DFT results

At the strained cells' levels (r2SCAN, without spin-orbit coupling) level, Rb2HgSnTe4 (rubidium mercury tin telluride) [I-42m] shows a valence-band deformation potential of 0.8 eV. At the r2SCAN+rVV10 level, Mg6NiTe2 [P-62m] shows a ΔHf of -0.37 eV per atom. According to r2SCAN, LaAuO2 (lanthanum gold oxide) [P63/mmc] has a volume of 19.4 Å3/atom. According to r2SCAN, intermetallic NdMn4Al8(100) [I4/mmm] has an E_surf of 1.47 J/m^2. At the PBEsol level, BaLaBi [I4/mmm] shows a crystallographic density Dx of 7.05 g cm⁻³, an E_compound − E_competing phases of 20 meV/atom and a DOS(EF) of 1.24 per eV per atom. At the r2SCAN level, ordered Ag2Te2.5S0.5(111) [Pmmn] shows an E_surf of 0.25 J/m^2. According to r2SCAN, NdCu4Hg [F-43m] has a crystallographic density Dx of 10.41 g cm⁻³, an E_compound − E_competing phases of 9 meV/atom and a DOS(EF) of 0.44 per eV per atom. According to PBEsol with the coupling to phonons, intermetallic BaPdGa6 [P4/mmm] has a linear specific heat coefficient of 8.45 mJ/(mol K²).